{"compound": "Ag3PSe4", "space_group": "I-42m", "method": "PET-OMAD-S (machine-learned potential)", "bulk modulus B [GPa]": 56}